DFT results

formula & case & theory & remark & result \\
\hline
reaction SiH2Cl2* → SiH2Cl* + Cl* on Ni-terminated δ-Ni2Si(100) (b < a < c) with 22.9 Ni per nm² preadsorbed & in-plane cell area 1.05 nm² & harmonic transition-state theory on rev-vdW-DF2 & this method missed its lab check on clean surfaces' barriers; the path may rise further; only an estimate, as no saddle converged; further bonds break past the saddle & 300 °C reverse rate constant per site at unit coverages, log10(k/s⁻¹) -7.1; log10 of the reaction probability per gas-surface collision at 300 °C 0.0 \\
the reaction O2* → 2 O* on Rh(211) precovered with 1.7 acac per nm² & 1.78 nm² cell, acac: acetylacetonate & harmonic transition-state theory on rev-vdW-DF2 & this method missed its lab check on clean surfaces' barriers & 300 °C reverse rate constant per site at unit coverages, log10(k/s⁻¹) -9.7 \\
breakup of surface-bound HCOOH into adsorbed HCO and OH fragments on the (321) face of molybdenum already carrying 3.0 (CH3)3CN per square nanometer & in-plane cell area 1.67 nm² & harmonic transition-state theory on optB88-vdW//rev-vdW-DF2 & the same calculation in rev-vdW-DF2 missed its lab check on clean surfaces' barriers; the layer has a lower arrangement that the search missed; counts from the reactant's rearranged layer; the top may be too high, as its layer is in a higher form than the reactant's; the search may have missed a lower arrangement of the layer & 300 °C reverse rate constant per site at unit coverages, log10(k/s⁻¹) -6.7 \\
Cl transfer to the surface (SiHCl3* → SiHCl2* + Cl*) on the Si-terminated (112) slab of tetragonal MoSi2 with a preadsorbed F layer of 14.5 atoms nm⁻² & in-plane cell area 1.24 nm² & harmonic transition-state theory on r2SCAN+rVV10//rev-vdW-DF2 & the same calculation in rev-vdW-DF2 missed its lab check on clean surfaces' barriers; the surface itself rearranges; the layer rearranges into a higher form than its reference, and a lower one may exist; an adsorbed state may be short-lived; the layer has a lower arrangement that the search missed; may include a further rebuilding of the surface & 300 °C reverse rate constant per site at unit coverages, log10(k/s⁻¹) -13.1 \\
SiHBr3* → SiBr3* + H* step on ZrSi2(021) with Si termination and axes c < a < b & - & harmonic transition-state theory on RPBE//rev-vdW-DF2 & - & 300 °C reverse rate constant per site at unit coverages, log10(k/s⁻¹) 1.9; log10 of the reaction probability per gas-surface collision at 300 °C -8.9 \\
reaction Co(tmeda)Cl2* → CoCl2* + tmeda* on Si-terminated CoSi2(111) & tmeda: tetramethylethylenediamine & harmonic transition-state theory on rev-vdW-DF2 & this method missed its lab check on barriers; a lower minimum than the products' lies just after the saddle & 300 °C reverse rate constant per site at unit coverages, log10(k/s⁻¹) 1.8 \\
the reaction NH3* + Cl* → NH2* + HCl* on Al-terminated Ni2Al3(10-11) & - & harmonic transition-state theory on optB88-vdW//rev-vdW-DF2 & the same calculation in rev-vdW-DF2 missed its lab check on barriers & 300 °C reverse rate constant per site at unit coverages, log10(k/s⁻¹) 9.0 \\
reaction Al(N(CH3)2)* → Al* + N(CH3)2* on Al/Rh-terminated RhAl(110) precovered with 4.0 Cl per nm² & in-plane cell area 1.01 nm² & harmonic transition-state theory on rev-vdW-DF2 & this method missed its lab check on clean surfaces' barriers; the layer rearranges into a higher form than its reference, and a lower one may exist; an adsorbed state may be short-lived; the barrier may be too high, as the path starts above the reactants' lowest state & 300 °C reverse rate constant per site at unit coverages, log10(k/s⁻¹) 10.3 \\